| Formula | Symmetry | Case | Functional | Remark | Result | experimental value |
|---|---|---|---|---|---|---|
| lead sulphate | Pnma | valence-band holes | HSE06 + SOC | - | max. power factor/τ (Seebeck magnitude ≥ 100 μV/K, T = 300 K) 14 ×10¹⁰ W/(m K² s) | - |
| B27 titanium monosilicide | - | absolute temperature 600 K | r²SCAN | metallic, and in good metals electrons carry most of the heat; by r2SCAN, their part is 35 W/(m K) at 300 K; the lattice part leaves out scattering by electrons, so may be too high | lattice thermal conductivity 13 W/(m K); lattice thermal conductivity κ_l in the absence of isotopic disorder 14 W/(m K); phonon thermal conductivity for a grain size of 100 nm 9.8 W/(m K); phononic thermal diffusivity 5.0 mm²/s; volumetric specific heat at constant volume 2.68 MJ/(m³ K); heat-capacity-weighted anharmonic phonon linewidth as a percentage of frequency 0.84 | - |
| In2GaAs3 | I-4m2 | valence-band holes | r2SCAN + SOC | The undoped crystal's own electrons and holes change the coefficient by 10 μV/K or more up to 10¹⁹ per cm³ at 600 K and up to 10¹⁹ at 900 K, and the second set's often at heavier doping and lower temperature too. Those values, of which some even have their sign reversed, hang on the gap, and on giving electrons and holes the same relaxation time. r2SCAN usually makes a gap too narrow. HSE06 gives these bands a gap of 0.49 eV | maximum power factor per unit relaxation time (PF/τ) at 300 K 7.9 ×10¹⁰ W/(m K² s); maximum power factor per unit relaxation time (PF/τ) at 600 K 27 ×10¹⁰ W/(m K² s); maximum power factor per unit relaxation time (PF/τ) at 900 K 50 ×10¹⁰ W/(m K² s) | - |
| B-vanadia | - | - | r²SCAN | - | static dielectric constant κ 92 | V2O5 (Pmmn): static permittivity 13.84 |
| Hg2Cr2O8·H2O | C2/c | valence-band holes | HSE06 + SOC | - | 300 K Seebeck coefficient when doped to 1e+18 carriers per cubic centimeter 709 μV/K; 300 K Seebeck coefficient when doped to 1e+19 carriers per cubic centimeter 511 μV/K; 300 K Seebeck coefficient when doped to 1e+20 carriers per cubic centimeter 313 μV/K; 300 K Seebeck coefficient when doped to 1e+21 carriers per cubic centimeter 123 μV/K | - |
| Sr3MgIrO6 | R-3c | - | r²SCAN | without LO-TO splitting | highest Γ-point phonon frequency 660 cm^-1 | - |
| strontium thioaluminate | Fddd | valence-band holes | HSE06 + SOC | - | 300 K Seebeck coefficient when doped to 1e+18 carriers per cubic centimeter 609 μV/K; 300 K Seebeck coefficient when doped to 1e+19 carriers per cubic centimeter 411 μV/K; 300 K Seebeck coefficient when doped to 1e+20 carriers per cubic centimeter 223 μV/K; 300 K Seebeck coefficient when doped to 1e+21 carriers per cubic centimeter 63 μV/K | - |
| lithium hexafluoroaurate | R-3 | absolute temperature 300 K | r²SCAN | - | κ_lat (a axis) 1.6 W/(m K); κ_L,b 1.6 W/(m K); lattice thermal conductivity along [001] 1.9 W/(m K) | - |
| AgAlTeSe | I212121 | valence-band holes | HSE06 + SOC | - | maximum power factor per unit relaxation time (PF/τ) at 300 K 14 ×10¹⁰ W/(m K² s); maximum power factor per unit relaxation time (PF/τ) at 600 K 31 ×10¹⁰ W/(m K² s); maximum power factor per unit relaxation time (PF/τ) at 900 K 41 ×10¹⁰ W/(m K² s) | - |
| yttrium orthoscandate | Imma | electron carriers | r2SCAN + SOC | - | 300 K Seebeck coefficient when doped to 1e+18 carriers per cubic centimeter -461 μV/K; 300 K Seebeck coefficient when doped to 1e+19 carriers per cubic centimeter -267 μV/K; 300 K Seebeck coefficient when doped to 1e+20 carriers per cubic centimeter -104 μV/K; 300 K Seebeck coefficient when doped to 1e+21 carriers per cubic centimeter -46 μV/K | - |
| Cu3MnSe2S2 | C2 | - | r²SCAN | - | Cu-projected ⟨ω_ph⟩ 133 cm^-1; Mn-projected ⟨ω_ph⟩ 187 cm^-1; Se-projected ⟨ω_ph⟩ 143 cm^-1; S-projected ⟨ω_ph⟩ 248 cm^-1 | - |
| SrZnTeO5 | C2/c | valence-band holes | r2SCAN + SOC | - | 600 K Seebeck coefficient when doped to 1e+18 carriers per cubic centimeter 807 μV/K; 600 K Seebeck coefficient when doped to 1e+19 carriers per cubic centimeter 609 μV/K; 600 K Seebeck coefficient when doped to 1e+20 carriers per cubic centimeter 410 μV/K; 600 K Seebeck coefficient when doped to 1e+21 carriers per cubic centimeter 214 μV/K | - |
| MnSc2HfS6 | R3 | absolute temperature 600 K | r²SCAN | - | lattice thermal conductivity κ_L of an individual 100 nm crystallite along the a axis 1.1 W/(m K); intragranular κ_lat along the b axis (grain size 100 nm) 1.1 W/(m K); κ_L along c in a single 100 nm grain 1.3 W/(m K) | - |
| Ag3WO3F3 | R3 | - | HSE06 | - | optical dielectric constant 3.59; refr. index 1.90; n_max − n_min 0.162; sub-gap reflectivity R 0.096; electronic polarizability 15.5 Å³ per formula unit | - |
| Cu2GeO3 | Imm2 | valence-band holes | HSE06 + SOC | - | 900 K Seebeck coefficient when doped to 1e+18 carriers per cubic centimeter 755 μV/K; 900 K Seebeck coefficient when doped to 1e+19 carriers per cubic centimeter 631 μV/K; 900 K Seebeck coefficient when doped to 1e+20 carriers per cubic centimeter 435 μV/K; 900 K Seebeck coefficient when doped to 1e+21 carriers per cubic centimeter 243 μV/K | - |
| Cs3GeF7 | P4/mbm | electrons | r2SCAN + SOC | - | maximum power factor per unit relaxation time (PF/τ) at 300 K 3.0 ×10¹⁰ W/(m K² s); maximum power factor per unit relaxation time (PF/τ) at 600 K 8.2 ×10¹⁰ W/(m K² s); maximum power factor per unit relaxation time (PF/τ) at 900 K 14 ×10¹⁰ W/(m K² s) | - |
| Sr6YGa(BO3)6 | R-3 | electron carriers | HSE06 + SOC | - | maximum power factor per unit relaxation time (PF/τ) at 300 K 2.9 ×10¹⁰ W/(m K² s); maximum power factor per unit relaxation time (PF/τ) at 600 K 8.0 ×10¹⁰ W/(m K² s); maximum power factor per unit relaxation time (PF/τ) at 900 K 14 ×10¹⁰ W/(m K² s) | - |
| MgInAlO4 | P4122 | absolute temperature 300 K | r²SCAN | - | κ_lat (a axis) 19 W/(m K); κ_L,b 19 W/(m K); lattice thermal conductivity along [001] 20 W/(m K) | - |
| BaY2S4 | Cmcm | - | r2SCAN+rVV10 | - | per-axis rms displacement of Ba atoms from equilibrium at 298 K 0.101 angstrom; per-axis rms displacement of Y atoms from equilibrium at 298 K 0.085 angstrom; per-axis rms displacement of S atoms from equilibrium at 298 K 0.096 angstrom | - |
| NH4V(HPO3)2 | Cmc21 | - | r2SCAN+U+rVV10 and HSE06 | - | maximum polar-mode LO frequency ω_LO 3537 cm^-1 | - |
| YPSe3S | P-1 | electron carriers | r2SCAN + SOC | - | maximum power factor per unit relaxation time (PF/τ) at 300 K 7.9 ×10¹⁰ W/(m K² s); maximum power factor per unit relaxation time (PF/τ) at 600 K 18 ×10¹⁰ W/(m K² s); maximum power factor per unit relaxation time (PF/τ) at 900 K 28 ×10¹⁰ W/(m K² s) | - |
| sodium zinc orthosilicate | Pc | - | r²SCAN | - | isochoric specific heat capacity (298 K) 0.726 kJ/(kg K) | - |
| Sn4OF6 | P212121 | - | r²SCAN | - | refractive index for light polarized along the a axis 1.845; refractive index n_b (E ∥ b) 1.847; refractive index for light polarized along the c axis 1.857 | - |
| scheelite-type potassium metaperiodate | - | valence-band holes | r2SCAN + SOC | The holes are so heavy that they may hop rather than move in bands, which the calculation assumes | 600 K Seebeck coefficient when doped to 1e+18 carriers per cubic centimeter 903 μV/K; 600 K Seebeck coefficient when doped to 1e+19 carriers per cubic centimeter 705 μV/K; 600 K Seebeck coefficient when doped to 1e+20 carriers per cubic centimeter 506 μV/K; 600 K Seebeck coefficient when doped to 1e+21 carriers per cubic centimeter 308 μV/K | - |